Computed values

[r²SCAN] ordered Sc0.25Al0.75N (space group Cm, monoclinic): V/N = 11 Å³ per atom
[GGA-PBE] In3PAs2 (space group P3m1, trigonal): V/N = 29 Å³ per atom